With PBEsol+SOC, we obtain for In2AsSb in R-3m an average DOS within approximately ±0.2 eV of the Fermi level of 0.535 states/eV per atom and a mean Fermi speed of 7.776 10⁵ m/s.